Calculated properties

With PBE, we obtain for tetragonal ordered ScAl$_{0.5}$In$_{2.5}$ (I4/mmm) a ΔH$_{f}$ of -0.30 eV/atom.
With PBEsol, we obtain for rhombohedral GaScY$_{2}$N$_{4}$ (R$\bar{3}$m) a ΔH$_{f}$ of -1.44 eV/atom.
Calculations on TaVMoP3 (P3m1) with PBEsol yield a ΔH$_{f}$ of -0.89 eV/atom.
With PET-OMat-S (machine-learned potential), we obtain for hexagonal Pt$_{3}$Zr (P6$_{3}$/mmc) a ΔH$_{f}$ of -1.05 eV/atom.